Computed values

Mg2Cd2Hg2TeS5 [#5], ε_[010] = -3%, uniaxial; DFT (r2SCAN); lowest zone-center optical phonon frequency (negative if imaginary): 17.92 cm^-1
CaCu2Sn [#123]; DFT (PBEsol); lowest zone-center optical phonon frequency (negative if imaginary): 15.25 cm^-1
WGe5C6 [#21], external pressure of 3 GPa; DFT (r2SCAN); a: 4.578 angstrom; unit-cell edge length b: 13.91 angstrom; unit-cell edge length c: 4.591 angstrom; volumetric mass density: 7.034 g/cc; ⟨dNN⟩: 1.988 angstrom; minimum first-shell distance around Ge: 1.979 angstrom
Au4Ag [I4/mmm]; DFT (PBEsol); D(E) averaged from about 0.2 eV below to about 0.2 eV above EF: 0.311 states/eV per atom; direction-averaged Drude plasma frequency: 8.506 eV; ħω_p,ab: 8.760 eV; Drude plasma energy ħω_p along the c axis: 7.973 eV; product of resistivity and electron mean free path, averaged over directions: 8.832 10⁻¹⁶ Ω m²; basal-plane resistivity scaling figure of merit (ρ0λ): 8.246 10⁻¹⁶ Ω m²
AgBiSTe [R3m]; DD-RSH-CAM; calculated energy band gap: 0.97 eV
CoAsO4 [#12], under biaxial strain of -2.4% in the (100) plane; rVV10; V/N: 10.4 A^3/atom
GeSi2 [#156]; hybrid DFT (HSE06) (remark: doubtful: it includes the strain energy of another functional's geometry); formation enthalpy: 0.01 eV per atom
B3 BeTe, ε_[001] = +1%, uniaxial; vdW-DF3-opt2; V/N: 22.2 A^3/atom
MgIr3 [Imm2], at 12 GPa; DFT (r2SCAN); lowest zone-center optical phonon frequency (negative if imaginary): 125.1 cm^-1
AlCoIrNi [Pmmm]; PBEsol+SOC; D(E) averaged from about 0.2 eV below to about 0.2 eV above EF: 1.220 states/eV per atom; maximum site-projected spin moment: 1.054 μ_B; maximum absolute site-resolved orbital moment m_orb: 0.085 μ_B
LaHf2Hg3In6 [#12]; hybrid DFT (HSE06); D(E) averaged from about 0.4 eV below to about 0.4 eV above EF: 0.333 states/eV per atom
Sc4SnO8 [#12]; DFT (PBEsol); bulk modulus B: 116 GPa
Bi2AsN [#123]; PET-OMat-S (machine-learned potential); formation enthalpy: 0.70 eV per atom
SrCaPt2Ga [Imm2]; hybrid DFT (HSE06); V/N: 22.7 A^3/atom
Ca2Co4B4ON [#65], ε_[100] = -1.2%, uniaxial; CHGNet 0.3.0 (machine-learned potential) (remark: without LO-TO splitting); maximum zone-center phonon frequency (no LO-TO splitting): 1028 cm^-1
V2InN [#194], in the Ti2InN lattice; DFT (r2SCAN); ⟨dNN⟩: 2.294 angstrom; V-site bond length averaged over the 3 nearest neighbours: 2.036 angstrom